## bixbyite In₂O₃ (Ia3̄), vacancy on the indium sublattice adjacent to a vacancy on the oxygen sublattice, on In bonded to 6 O at 2.19 Å on average, magnetization 1 μB per cell at charge 0 and 0 μB per cell at charge -1
DD-r2SCAN results
remark: one charge is never the lowest (negative U); the host also self-traps holes; such barriers missed their lab check, and real ones can be far lower
non-radiative hole-capture barrier by Marcus theory, starting from charge state -1: 0.13 eV

## reaction Rh(acac)(cod)* + O* → Rh(cyclo[CH2CH2CHCHCH2CHCHCH])(acac)* + OH* on Rh(111) precovered with 7.6 O per nm², 1.57 nm² cell, acac: acetylacetonate, cod: 1,5-cyclooctadiene
r2SCAN+rVV10//rev-vdW-DF2 results
remark: the same calculation in rev-vdW-DF2 missed its lab check on clean surfaces' barriers; the layer rearranges into a higher form than its reference, and a lower one may exist; the layer has a lower arrangement that the search missed; the search may have missed a lower arrangement of the layer; the slab's lower magnetic state isn't used
activation barrier from reactants adsorbed at infinite separation: 1.95 eV

## monoclinic Ga₂O₃, beryllium dopant on a gallium site adjacent to a carbon dopant on an oxygen site, charge 0, spin 1/2, on the Ga site with 4 O at a mean 1.84 Å and the O site with 3 Ga at a mean 1.87 Å, about C1 symmetry, nucleus: Ga with 4 O at 1.81 to 2.01 Å, 2.83 Å from the atom with the most spin
HSE06 hybrid DFT results
remark: this charge is never the stable one
CQ(⁶⁹Ga): 49.7 MHz
quadrupolar asymmetry parameter ηQ: 0.48
local spin population from Voronoi analysis: 0.013 electrons
l = 0 projected spin population in the atom's PAW sphere: 0.005 electrons
spin-up minus spin-down p occupation in the atom's PAW sphere: 0.009 electrons
d-projected spin magnetization within the atom's PAW sphere: 0.001 electrons

## OH-terminated α-cristobalite SiO₂(101) bearing 4.9 single Si–OH groups per square nanometer, Mn atom (in HMnO; bonded to O, and to 2 O of the surface) of the adsorbed product of the step O-Mn(EtCp)* + H2O → O-Mn(OH)* + EtCpH (earlier: Mn(EtCp)2 binds at O-H and loses EtCp as EtCpH), adsorbed at a surface density of 0.61 × 10¹⁴ per cm²
r2SCAN ΔSCF on r2SCAN+rVV10 geometries results
remark: not checked against measurements; the product may have lower forms; about the mean of a spin-split line; less sure for a transition metal in a compound
initial-state part of the Mn 2p3/2 shift (relative to Mn bonded to 8 C in gaseous Mn(MeCp)(CO)3): 0.00 eV

## Os2Al3 (I4/mmm), free-standing 2.83 nm thick (001) film, 20 atomic layers, both faces Al-terminated and cut 1.26 Å above the next Os layer, 300 K, current along [110]
RPBE on rescaled r2SCAN geometries results
remark: not checked against measurements
ballistic conductance per width G/W at -0.2 eV relative to the Fermi level: 28.1 G₀/nm
ballistic conductance per width G/W at -0.1 eV relative to the Fermi level: 22.8 G₀/nm
ballistic conductance per width G/W at +0.1 eV relative to the Fermi level: 17.1 G₀/nm
ballistic conductance per width G/W at +0.2 eV relative to the Fermi level: 15.1 G₀/nm

## hexagonal HfB₂ (P6/mmm), vacancy-assisted silicon migration, Hf-site substitutional–vacancy pair, vacancy also on the Hf site
PBEsol on r2SCAN geometries results
remark: the same calculation in r2SCAN missed its lab check; may not be converged with the cell's size
activation energy for diffusion with a frozen-in vacancy concentration: 3.97 eV

## gas-phase silylation transition structure for V(N(CH₃)₂)4 + SiH₄ → V(N(CH₃)₂)3(SiH₃) + HN(CH₃)₂, doublet pathway
ωB97X-D3(BJ) results
interatomic distance R(V-N) of the cleaving bond: 2.02 Å
bond order (Mayer) of the V–N bond undergoing cleavage: 0.59
interatomic distance R(H-Si) of the cleaving bond: 1.99 Å
bond order (Mayer) of the H–Si bond undergoing cleavage: 0.63
interatomic distance R(V-Si) of the incipient bond: 3.93 Å
Mayer bond index for the forming V-Si bond: 0.11

## Ta(CH₃)₃Cl₂ on TaSi₂(101̄2) with Si termination and an Ta precoverage of 17.7 per nm², cell cross-section 1.53 nm^2
RPBE//rev-vdW-DF2 results
remark: the same calculation in rev-vdW-DF2 missed its lab check on clean surfaces; the surface itself rearranges; it may split as it lands; the layer has a lower arrangement that the search missed
surface binding energy of the adsorbate, Eb (negative if bound): -3.45 eV
coverage-induced change in adsorption energy from the clean surface (positive if weaker): -4.33 eV